First-principles data

formula; symmetry; functional; computed band gap [eV]
Zn₂RhScLa₂; I4/mmm, no. 139; HISS+SOC; 0.00
Cu2CdSiTe3Se; Cm; GGA-PBEsol; 0.29